DFT (PBEsol) gives γ-Mg<sub>2</sub>GeO<sub>4</sub> a hole effective mass (harmonic mean over directions) of 0.891 m₀.
HLE17 predicts that SrCaB<sub>4</sub>C<sub>4</sub> [I422, tetragonal] has a hole effective mass (harmonic mean over directions) of 0.548 m₀.